crystal	symmetry	case	functional	result	experimental value
LiCrS2	P-3m1	-	r2SCAN	E_hull 0.0 meV per atom; cohesive energy of the solid 4.04 eV/atom; mass per unit volume 3.24 g/cm³	density = 3.26 g/cm³ (ordered NiAs type, X-ray density, X-ray diffraction)
Ba4P2O	Cmce	O 1s	HSE06	E_B referred to the valence-band maximum (VBM) 527.45 eV	-